Pt₂CrSe₆ (C2/m), at 600 K | r²SCAN+rVV10 | v_median of heat carriers along the axis of largest κ 1.8 km s⁻¹ | median relaxation time of heat-carrying phonons along the highest-κ direction 8.7 ps
monoclinic zirconium oxide, at 300 K | r2SCAN | third-order anharmonic force in classically sampled thermal configurations as a percent of the harmonic force 12 | four-phonon percentage of the total scattering rate of heat-carrying phonons 5 | Wigner coherence term as a percentage of total κL 4
Ti2Ni2AlSb (I-42d) | r²SCAN + spin-orbit coupling (remark: The undoped crystal's own electrons and holes change the coefficient by 10 μV/K or more up to 10¹⁹ per cm³ at 600 K and up to 10²⁰ at 900 K, and the second set's often at heavier doping and lower temperature too. Those values, of which some even have their sign reversed, hang on the gap, and on giving electrons and holes the same relaxation time. HSE06 gives these bands a gap of 0.79 eV) | undoped electrical conductivity over relaxation time at 600 K 0.029 ×10¹⁸ per Ω m s | undoped electrical conductivity over relaxation time at 900 K 0.45 ×10¹⁸ per Ω m s
BaC2 (C2/c), holes | HSE06 + spin-orbit coupling | maximum PF/τ at 300 K 27 ×10¹⁰ W/(m K² s) | maximum PF/τ at 600 K 38 ×10¹⁰ W/(m K² s) | maximum PF/τ at 900 K 39 ×10¹⁰ W/(m K² s)
Fe₄Pt (I4/m) | PBEsol | ρ(300 K) 4.2 micro-ohm cm
Cs3In2Br9 (P63/mmc) | r²SCAN+rVV10 and r²SCAN | strongest IR peak position 207 1/cm | highest infrared intensity among the vibrational modes 392 km/mol | total IR intensity 994 km/mol | highest longitudinal-optic (LO) polar mode frequency 223 1/cm
BaSnO₂ (P2₁/c), at 300 K | r2SCAN | lattice thermal conductivity κL 1.4 W/mK | phonon thermal conductivity of the isotopically pure crystal 1.4 W/mK | lattice contribution to the thermal conductivity with 100 nm grains 1.1 W/mK | lattice thermal diffusivity 0.75 mm²/s | ρc_v 1.84 MJ/(m³ K) | heat-capacity-weighted relative anharmonic linewidth (% of phonon frequency) 6.7
YAgTe₂ (P4̄2₁m) | HSE06 + spin-orbit coupling | ni(900 K) 1.3e+16 cm⁻³
Ruddlesden–Popper Cs₂SnI₂Cl₂ | r²SCAN+rVV10 | E_above_hull 0.0 meV per atom | E_coh per atom 3.11 eV/atom | density 4.06 g/cm3 | formation energy per atom including spin-orbit coupling -1.588 eV/atom
Ca₄Fe₉O₁₇ (P1) | r²SCAN+U | total magnetic moment per atom 0.00 Bohr magnetons per atom
D-type erbium pyrosilicate, at 300 K | r2SCAN | third-order anharmonic force in classically sampled thermal configurations as a percent of the harmonic force 13 | four-phonon percentage of the total scattering rate of heat-carrying phonons 9 | Wigner coherence term as a percentage of total κL 5
ordered Hf₀.₅Zr₀.₅O₂ (I4₁md) | r2SCAN | vibrational Helmholtz energy A_vib at 50 K 65 meV per atom | vibrational Helmholtz energy A_vib at 100 K 63 meV per atom | vibrational Helmholtz energy A_vib at 200 K 54 meV per atom | vibrational Helmholtz energy A_vib at 298 K 38 meV per atom | vibrational Helmholtz energy A_vib at 600 K -49 meV per atom | vibrational Helmholtz energy A_vib at 1000 K -220 meV per atom
LiSr₄Si₄N₈F (P4nc), at 300 K | r2SCAN | third-order anharmonic force in classically sampled thermal configurations as a percent of the harmonic force 13 | four-phonon percentage of the total scattering rate of heat-carrying phonons 6 | Wigner coherence term as a percentage of total κL 11
Ag3AsS4 (P-43n), electrons | HSE06 + spin-orbit coupling | maximum power factor per unit relaxation time (PF/τ) for Seebeck magnitudes ≥ 100 μV/K at 300 K 1.9 ×10¹⁰ W/(m K² s) | maximum power factor per unit relaxation time (PF/τ) for Seebeck magnitudes ≥ 100 μV/K at 600 K 5.3 ×10¹⁰ W/(m K² s)
BaAsO₃ (P1) | r2SCAN | electronic dielectric constant 3.08 | lattice contribution to the static dielectric constant 6.61 | refractive index (RI) 1.75 | double refraction 0.062 | below-gap reflectance 0.075 | electronic polarizability 9.04 Å³ per formula unit
ordered BaTe₀.₅Se₀.₅ (R3̄m), electrons as charge carriers | r²SCAN + spin-orbit coupling | Seebeck coefficient (1e+18 cm⁻³ doping, 300 K) -494 μV/K | Seebeck coefficient (1e+19 cm⁻³ doping, 300 K) -298 μV/K | Seebeck coefficient (1e+20 cm⁻³ doping, 300 K) -124 μV/K | Seebeck coefficient (1e+21 cm⁻³ doping, 300 K) -31 μV/K
half-Heusler LiAlGe | r²SCAN + spin-orbit coupling (remark: The undoped crystal's own electrons and holes change the coefficient by 10 μV/K or more up to 10¹⁸ per cm³ at 300 K, up to 10¹⁹ at 600 K and up to 10²⁰ at 900 K, and the second set's often at heavier doping and lower temperature too. Those values hang on the gap, and on giving electrons and holes the same relaxation time. r2SCAN usually makes a gap too narrow. HSE06 gives these bands a gap of 0.35 eV) | thermoelectric power of the undoped crystal at 300 K with density-of-states scattering 42 μV/K | thermoelectric power of the undoped crystal at 600 K with density-of-states scattering -28 μV/K | thermoelectric power of the undoped crystal at 900 K with density-of-states scattering -37 μV/K
Zn₂SnGeN₄ (Pmn2₁) | r2SCAN (remark: signs depend on the cell's orientation) | optical-phonon contribution to the Pockels tensor element r13 -0.69 pm/V | optical-phonon contribution to the Pockels tensor element r23 -0.71 pm/V | optical-phonon contribution to the Pockels tensor element r33 0.71 pm/V | optical-phonon contribution to the Pockels tensor element r51 -0.26 pm/V | optical-phonon contribution to the Pockels tensor element r42 -0.32 pm/V
Sr3Al2N4 (Pnna) | r2SCAN | Frohlich constant for electrons 1.71 | conduction-band polaron binding energy 76 meV | electron-polaron mass m_pol 0.51 m₀ | average longitudinal optical (LO) phonon energy 44 meV
PbMgF6 (R-3), holes | HSE06 + spin-orbit coupling (remark: The holes are so heavy that they may hop rather than move in bands, which the calculation assumes) | Seebeck coefficient (1e+18 cm⁻³ doping, 600 K) 899 μV/K | Seebeck coefficient (1e+19 cm⁻³ doping, 600 K) 701 μV/K | Seebeck coefficient (1e+20 cm⁻³ doping, 600 K) 503 μV/K | Seebeck coefficient (1e+21 cm⁻³ doping, 600 K) 304 μV/K
AgMnSnS4 (Imma), at 600 K | r2SCAN | lattice thermal conductivity κL 1.2 W/mK | phonon thermal conductivity of the isotopically pure crystal 1.2 W/mK | lattice contribution to the thermal conductivity with 100 nm grains 0.95 W/mK | lattice thermal diffusivity 0.61 mm²/s | ρc_v 1.93 MJ/(m³ K) | heat-capacity-weighted relative anharmonic linewidth (% of phonon frequency) 6.3
Ca₃MgO₄ (Cmmm), free holes | HSE06 + spin-orbit coupling | maximum PF/τ at 300 K 17 ×10¹⁰ W/(m K² s) | maximum PF/τ at 600 K 46 ×10¹⁰ W/(m K² s) | maximum PF/τ at 900 K 69 ×10¹⁰ W/(m K² s)
ZrGeTeSe₃ (Cmc2₁) | r²SCAN+rVV10 and r²SCAN | average longitudinal optical (LO) phonon energy 23 meV
Ti₈AlC₄ (I4/m) | r2SCAN | root-mean-square Fermi velocity 0.25 ×10⁶ m/s | electron–phonon coupling-weighted log-average phonon energy ħω_log 31 meV | coupling-weighted RMS phonon energy 39 meV | product λ⟨ω²⟩ of electron-phonon coupling strength and mean-square phonon energy 550 meV² | phonon energy at which the cumulative electron-phonon coupling λ(ω) reaches half its total 30 meV | high-energy cut-off of the phonon spectrum 84 meV